| Formula | Space group | Case | Functional | Result |
|---|---|---|---|---|
| FeV2B2 | P4/mbm, tetragonal | - | r2SCAN, with independent particles | film extinction coefficient at 248 nm 2.62; thin-film refractive index (n) at λ = 248 nm 2.18 |
| AgGaO2 | Pna21 | temperature: 300, bands: hse06, carriers: holes, doping: 19 | perturbation theory (r2SCAN) | electronic dielectric constant supplied to AMSET 4.8 |
| Zn2MgP2 | P-3m1, trigonal | - | DFT-r2SCAN | net magnetization 0.00 μ_B/atom |
| W2Sc2C3 | C2/m, monoclinic | - | DFT-r2SCAN | net magnetization 0.00 μ_B/atom |